{"formula": "Ag2HgGeTe4", "sg": "I-4", "xc": "HSE06", "calculated minimum vertical gap between the valence and conduction bands [eV]": 0.55, "calculated Eg (with SOC) [eV]": 0.28}
{"formula": "Th6Mn23-type Fe₂₃Y₆(100) surface", "xc": "r2SCAN", "surface formation energy [J m⁻²]": 1.58}
{"formula": "In₂Ba₃O₅Cl₂(001) surface", "sg": "#139", "xc": "r2SCAN+rVV10", "electron affinity χ from a semilocal functional [eV]": 3.38, "ionization potential (semilocal DFT) [eV]": 5.61}
{"formula": "ordered Mg₀.₇₅Cd₀.₂₅Te", "sg": "#115", "case": "Agᵢ", "xc": "r2SCAN+rVV10", "partial atomic volume of a single added Ag atom [Å^3]": 13.4, "total magnetic moment of the cell with one extra Ag atom relative to the pristine cell [μB]": 0.00}
{"formula": "V₅CaO₇(101̄) surface", "sg": "#4", "xc": "r2SCAN+U", "remark": "with the H2O and NH3 split", "E_ads(H₂O) − E_ads(NH₃) on a metal or metalloid ion [eV]": -0.72}
{"formula": "Zr₂HfN", "sg": "#36", "xc": "phonons alone in r2SCAN, at 300 K", "electronic mean free path ℓ at T = 300 K calculated with r²SCAN [nm]": 3.9}
{"formula": "Y3SbTe2", "sg": "C2/m", "xc": "PBEsol", "rigidity modulus [GPa]": 32, "Young's modulus [GPa]": 84}
{"formula": "Fe₅B₂(010) surface", "sg": "#65", "case": "slab: large", "xc": "r2SCAN", "r²SCAN ΔE_ads(N) [eV]": -1.55, "r²SCAN ΔE_ads(O) [eV]": -1.26, "E_ads(N) − E_ads(O) (r2SCAN) [eV]": -0.286}